Simulation summary

## reaction Ir(MeCp)(cod)* + O* → Ir(cyclo[CCH2CH2CHCHCH2CH2CH])(MeCp)* + OH* on Ir(111) precovered with 5.0 O per nm², 1.61 nm² cell, cod: 1,5-cyclooctadiene
harmonic transition-state theory on optB88-vdW//rev-vdW-DF2 results
remark: the same calculation in rev-vdW-DF2 missed its lab check on clean surfaces' barriers; may be too fast, as any rise to the separated fragments isn't counted
log10 of the forward rate coefficient in s⁻¹ per surface site at 200 °C, for unit coverages of the reactants: 2.6
log10 of the forward rate coefficient in s⁻¹ per surface site at 300 °C, for unit coverages of the reactants: 4.4
log10 of the forward rate coefficient in s⁻¹ per surface site at 400 °C, for unit coverages of the reactants: 5.7

## subsurface interstitial H under the Al-terminated γ-TiAl(110) surface, indices of the four-atom cell, the most weakly bound atom of an adsorbed layer of 10.2 H atoms/nm² (7 per cell), with the others left on the surface, most stable site 2.15 to 5 Å deep
rev-vdW-DF2 results
maximum displacement of a substrate atom due to all H atoms in the supercell: 0.07 Å
substrate distortion energy E_dist per cell from all hydrogen atoms combined: 0.12 eV

## zinc-blende indium phosphide (space group F4̄3m), (V(P) + Hᵢ) complex, charge +1, spin 1/2, about Cs symmetry, nucleus: H with 2 In at 2.03 Å, part of the defect, 3.34 Å from the atom with the most spin
hybrid DFT (HSE06) results
remark: this charge is never the stable one
isotropic hyperfine constant a of the ¹H nucleus: 47.4 MHz
¹H anisotropic hyperfine constant b (A∥ = a + 2b): 2.59 MHz
Voronoi atomic spin population ρ: 0.095 electrons
Ns↑ − Ns↓ in the atom's PAW sphere: 0.012 electrons

## N_O with an additional F near the a-SiO₂/a-InGaZnO₄ interface, model 2, 6.4 angstroms inside the InGaZnO₄ (amorphous) from interface 1
hybrid DFT (HSE06) results
remark: one site in one model; includes a wider rearrangement of the stack; an unsure charge correction; a nearby site is lower; a lower state of another sort isn't counted; not checked against measurements
E_bind (> 0 if bound) relative to interstitial F 7.0 Å into amorphous InGaZnO₄, EF at VBM (a-InGaZnO₄): 0.74 eV

## titanium disilicide (space group Cmcm), point defect Ta(Ti), chemical-potential range limited by precipitation of the pure elements or by vacancies forming spontaneously, without other compounds as competing phases
RPBE on r²SCAN geometries results
remark: not checked against measurements
Ta impurity formation energy in the Ti-rich limit, referenced to bulk Ta: 0.49 eV
Ta impurity formation energy in the Si-rich limit, referenced to bulk Ta: -0.89 eV

## A-lanthanum oxide, (Al(La) + Sr(La)) complex, charge -1, C1 but nearly Cs symmetry, atom: the defect's Al, with 4 O as neighbours
DFT (r2SCAN) results
largest eigenvalue of the on-site force-constant matrix (all other atoms held fixed): 25.7 eV/Å²
self-force constant along the middle principal axis with the rest of the lattice frozen: 24.5 eV/Å²
minimum principal value of the onsite force-constant tensor Φii (all other atoms clamped): 20.9 eV/Å²

## rhombohedral LaAlO3 (space group R-3c), Mg on Al's site next to N on O's site, in its lowest form at each charge
DFT (r2SCAN) results
remark: rough, as the host's stress is far from linear; one charge would lose its carrier to a band; not checked against measurements
pressure coefficient of the (+4/+3) transition level relative to the valence band maximum: -15 meV/GPa
pressure dependence of the (+4/+3) level depth below EC, d(EC − ET)/dP: 9 meV/GPa

## ordered In₀.₂₅Al₀.₇₅P (space group P4̄3m), point defect Ru(Al), ordered alloy
hybrid DFT (HSE06) results
remark: less sure for a partly filled d or f shell; a charge may not be stable; the host's gap may be too narrow
charge-state transition level (2-/-) referenced to the VBM: 2.25 eV
charge-state transition level (2-/-) under the CBM: 0.15 eV